Calculated properties

r2SCAN+rVV10 predicts that a suspended 6-cation-layer-thick TiO2 membrane cut parallel to the (101) plane of anatase (I41/amd) (2×1 lateral cell (39 Å²), no adsorbates, 1 substitutional Ge at Ti sites, dopants in the subsurface cation layer) (remark: not checked against measurements) has a mean effective coordination number of Ge of 6.0, a mean bond length of Ge of 1.888 Å, a mean Bader charge of Ge of 2.58 e and a mean change in the bond vectors far from the dopants of 0.01 Å.